Simulation summary

Li3WF7 [R3m] | r²SCAN+U | opposite-spin valence band edge below the VBM: 2.91 eV | energy separation between the spin-up and spin-down conduction band minima: 0.80 eV
PaReAl2 [P2_1/m] | r2SCAN | total DOS at the Fermi energy calculated with SOC: 0.62 per eV per atom
pyrite-type cobalt ditelluride | r2SCAN | density of electronic states at εF: 0.27 per eV per atom
Y2Co3AlGe4 [P-4m2] | r2SCAN | maximum ρλ over the transport axes: 65.0 ×10⁻¹⁶ Ω m² | current spin polarization: 20 %